First-principles data

## wurtzite GaN in P63mc, F on N's site next to Li on Ga's site, charge 0, Cs symmetry
RPBE at r²SCAN's lattice results
Li–N separation averaged over 3 neighbours of the defect's lithium atom (72-site supercell, single-k-point sampling): 1.953 Å
F–Ga separation averaged over 3 neighbours of the defect's fluorine atom (72-site supercell, single-k-point sampling): 2.153 Å